DFT results

formula  space group  case  method  remark  result
Ba2ZrTiO6  Fm-3m  -3.6% uniaxial strain along [001], other dimensions held  rigid-ion Morse (force field)  -  energy relative to the unstrained cell 16.99 meV/atom; uniaxial stress, positive in tension -11.88 GPa
H2MnO2  -  sheet, +2% biaxial strain in its plane  PBEsol  doubtful  energy relative to the unstrained cell 2.926 meV/atom
Co2Ni2Al3  No. 166  +2.4% biaxial strain in the (0001) plane  PET-OMat-S (machine-learned potential)  -  energy relative to the unstrained cell 11.79 meV/atom; mean in-plane stress, positive in tension 6.018 GPa
Ta3CN2  No. 38  +1.5% biaxial strain in the (010) plane, other dimensions held  PBEsol  -  energy relative to the unstrained cell 11.59 meV/atom; mean in-plane stress, positive in tension 10.56 GPa
Hf3TiSSe7  -  sheet, +2% biaxial strain in its plane  PET-MAD-S 1.6 (machine-learned potential)  -  energy relative to the unstrained cell 7.819 meV/atom; mean in-plane stress, positive in tension 1.505 N/m
PbTe  No. 194  -4.5% biaxial strain in the (0001) plane  r²SCAN  -  energy relative to the unstrained cell 27.13 meV/atom; mean in-plane stress, positive in tension -2.748 GPa
hexagonal ReB2  No. 194  -1% uniaxial strain along [1-100]  PET-OMat-S (machine-learned potential)  -  energy relative to the unstrained cell 1.969 meV/atom; uniaxial stress, positive in tension -6.816 GPa
YSc2InN4  No. 25  +0.8% biaxial strain in the (001) plane  PBEsol  -  energy relative to the unstrained cell 1.977 meV/atom; mean in-plane stress, positive in tension 3.127 GPa
Ni2Zn2SbAs  No. 99  -1.5% uniaxial strain along [001], other dimensions held  PBEsol  doubtful  energy relative to the unstrained cell 1.914 meV/atom
CdZnW2O8  No. 3  -3% biaxial strain in the (010) plane  PET-OMat-S (machine-learned potential)  -  energy relative to the unstrained cell 14.96 meV/atom; mean in-plane stress, positive in tension -6.453 GPa
CdZn2S3  No. 146  +2% biaxial strain in the (0001) plane  PBE  -  energy relative to the unstrained cell 5.765 meV/atom; mean in-plane stress, positive in tension 2.225 GPa
Ge2PBr  -  two-dimensional structure, -2% biaxial strain in its plane  PET-OMAD-S (machine-learned potential)  -  energy relative to the unstrained cell 4.883 meV/atom; mean in-plane stress, positive in tension -1.963 N/m
In5P2As3  No. 160  -0.75% biaxial strain in the (11-20) plane  PET-OMAD-S (machine-learned potential)  -  energy relative to the unstrained cell 1.074 meV/atom; mean in-plane stress, positive in tension -0.840 GPa
Ni6GeSi  No. 123  +1% uniaxial strain along [001]  PET-OMat-S (machine-learned potential)  -  energy relative to the unstrained cell 0.672 meV/atom; uniaxial stress, positive in tension 1.929 GPa
wurtzite InP  P63mc  +4.5% shear strain between [11-20] and [1-100]  Vashishta (force field)  -  energy relative to the unstrained cell 4.912 meV/atom; shear stress 1.291 GPa
Pd2GeSi  Pmn21  -3% biaxial strain in the (010) plane  PET-OMAD-S (machine-learned potential)  -  energy relative to the unstrained cell 15.77 meV/atom; mean in-plane stress, positive in tension -5.735 GPa
MgZn2O3  P3m1  -2% biaxial strain in the (0001) plane  rigid-ion Morse (force field)  -  energy relative to the unstrained cell 5.374 meV/atom; mean in-plane stress, positive in tension -3.795 GPa
rock-salt PbSe  Fm-3m  +2% biaxial strain in the (111) plane, other dimensions held  PBEsol  -  energy relative to the unstrained cell 8.117 meV/atom; mean in-plane stress, positive in tension 2.100 GPa
GaAlP2  No. 115  +2% biaxial strain in the (001) plane, other dimensions held  GFN1-xTB (tight binding)  -  energy relative to the unstrained cell 8.269 meV/atom; mean in-plane stress, positive in tension 2.868 GPa
WMoTe4  -  two-dimensional structure, +0.8% biaxial strain in its plane  PBEsol  -  energy relative to the unstrained cell 1.548 meV/atom; mean in-plane stress, positive in tension 0.865 N/m
Sn  Imma  -4.5% biaxial strain in the (001) plane  PBEsol  doubtful  energy relative to the unstrained cell 46.67 meV/atom
HfO2  P3121  +3% shear strain between [11-20] and [1-100]  PET-MAD-S 1.6 (machine-learned potential)  -  energy relative to the unstrained cell 8.854 meV/atom; shear stress 0.334 GPa
Cu2ZnSnS3Se  No. 1  +3.6% uniaxial strain along [010], other dimensions held  PBEsol  -  energy relative to the unstrained cell 7.427 meV/atom; uniaxial stress, positive in tension 3.363 GPa
Sn2SeTe  P4/mmm  +0.75% biaxial strain in the (100) plane  MACE-MPA-0 (machine-learned potential)  -  energy relative to the unstrained cell 0.747 meV/atom; mean in-plane stress, positive in tension 0.525 GPa